Computed values

When Ba2AgCo3F12 (C2/m) is calculated with r2SCAN+U shifted to the HSE06 gap, the refractive index at long wavelengths is 1.60, the electronic permittivity is 2.57, the refractive index at 589 nm is 1.64, the birefringence at long wavelengths is 0.054, the birefringence at 589 nm is 0.081 and the onset of direct absorption at 1 per μm is 2.56 eV.

We ran r2SCAN+rVV10 on C28H18N6O10Zn2 (P-1) and found that its volume is 9.8 Å³/atom.

We ran r2SCAN+rVV10 on C26H20Eu2N4O18 (No. 2) and found that its formation energy is -0.62 eV/atom.

When C10H17N3PbS2 (No. 2) is calculated with r2SCAN+rVV10 shifted to the HSE06 gap, the onset of direct absorption at 1 per μm is 2.90 eV, the calculated onset above band gap is 0.01 eV, the onset of direct absorption at 10 per μm is 3.24 eV, the direct absorption at 589 nm is 0.00 per μm and the efficiency of an ideal solar cell 0.5 μm thick by direct absorption is 5.7 %.

When Fr4RbBr5 (No. 71) is calculated with r2SCAN+rVV10, the nearest neighbours (Rb–Br) is 3.46 Å and the nearest neighbours (Fr–Br) is 3.63 Å.

We ran r²SCAN on Sc2Mg2CuAu2Zn (No. 115) and found that its mean Bader basin volume (Sc) is 11.2 Å³, its mean Bader basin volume (Mg) is 5.9 Å³, its mean Bader basin volume (Cu) is 21.5 Å³, its mean Bader basin volume (Au) is 31.4 Å³ and its mean Bader basin volume (Zn) is 21.9 Å³.

When Sc2Cu2Sb (No. 127) is calculated with r²SCAN, the field gradient Vzz (Sc) is -4.43 ×10²¹ V/m², the field gradient's asymmetry (Sc) is 0.14, the quadrupole coupling size (Sc) is 23.6 MHz, the highest NQR line (Sc) is 5.04 MHz, the field gradient Vzz (Cu) is 3.08 ×10²¹ V/m² and the field gradient's asymmetry (Cu) is 0.23.

We ran r2SCAN+rVV10 shifted to the HSE06 gap on SmSBr (No. 59) and found that its refractive index at long wavelengths is 2.14, its electronic permittivity is 4.57, its refractive index at 589 nm is 2.23, its birefringence at long wavelengths is 0.127, its birefringence at 589 nm is 0.167 and its Abbe number is 17.

We ran r²SCAN on Zr2NbGa (P4/mmm) and found that its colour CIELAB (L*) is 80, its colour CIELAB (a*) is 1, its colour CIELAB (b*) is 1 and its colour CIELAB (C*) is 1.

We ran r²SCAN on ScMg2Zn3 (P4/mmm) and found that its mean Bader charge (Sc) is 1.37 e, its mean Bader charge (Mg) is 1.53 e and its mean Bader charge (Zn) is -1.48 e.

We ran r²SCAN on InAsO3 (No. 160) and found that its shear modulus is 25.1 GPa, its Young's modulus is 68.9 GPa, its Poisson ratio is 0.37, its density is 5.07 g/cm³, its hydrostatic bulk modulus is 81.3 GPa and its universal anisotropy index is 0.96.

When Li4RhF7 (No. 216) is calculated with r²SCAN, the electron effective mass is 1.80 m_e.